First-principles data

r²SCAN predicts that Mg3CuS3Se (space group Cm) has a D(E) averaged from about 0.2 eV below to about 0.2 eV above EF of 0.534 states/eV per atom.
HSE06 gives LaCoIrGe₂ (space group I4̄m2) a D(E) averaged from about 0.2 eV below to about 0.2 eV above EF of 0.257 states/eV per atom.
r²SCAN predicts that NaO3 (space group P21) (-0.5% uniaxial strain along [001]) has a D(E) averaged from about 0.2 eV below to about 0.2 eV above EF of 1.145 states/eV per atom, a strain energy of 0.027 meV/atom and a tension-positive uniaxial stress of -0.048 GPa.
HSEsol gives Sc₂GaC MAX phase a D(E) averaged from about 0.2 eV below to about 0.2 eV above EF of 0.350 states/eV per atom.
optB88-vdW predicts that Nb5In (space group P4/mmm) (+3.6% biaxial strain in the (001) plane) has a D(E) averaged from about 0.2 eV below to about 0.2 eV above EF of 0.820 states/eV per atom, a strain energy of 35.12 meV/atom and a direction-averaged in-plane stress σip (positive for tension) of 7.870 GPa.
r2SCAN+SOC gives AlTaGe (space group P4/nmm) a D(E) averaged from about 0.2 eV below to about 0.2 eV above EF of 0.384 states/eV per atom.
r²SCAN predicts that FePd₂Cu (space group P4/mmm) (+0.75% uniaxial strain along [001]) has a D(E) averaged from about 0.2 eV below to about 0.2 eV above EF of 0.567 states/eV per atom, a mean Fermi speed of 5.135 10⁵ m/s, a spin polarization near the Fermi level of -55.22 % and a maximum local spin moment of 3.358 μB.
HSE12 gives TiMoC (space group P31m) a D(E) averaged from about 0.2 eV below to about 0.2 eV above EF of 0.343 states/eV per atom.
rSCAN predicts that CaAg₂In (space group Fm3̄m) (at 1.5 GPa) has a D(E) averaged from about 0.2 eV below to about 0.2 eV above EF of 0.414 states/eV per atom and a mean Fermi speed of 8.374 10⁵ m/s.
PBEsol predicts that ScLaCuGa (space group F4̄3m) has a D(E) averaged from about 0.2 eV below to about 0.2 eV above EF of 1.029 states/eV per atom, a mean Fermi speed of 2.044 10⁵ m/s, a Voigt–Reuss–Hill shear modulus of 18.70 GPa, an aggregate Young's modulus Y (VRH) of 51.55 GPa, a C11 of 94.97 GPa and a C12 of 58.66 GPa.
LDA gives Mg₃YAu₄ (space group P4/mmm) (on the lattice of Mg3YPd4) a D(E) averaged from about 0.2 eV below to about 0.2 eV above EF of 0.402 states/eV per atom.
HSE06 predicts that CuTiSn (space group P6₃mc) has a D(E) averaged from about 0.2 eV below to about 0.2 eV above EF of 0.373 states/eV per atom.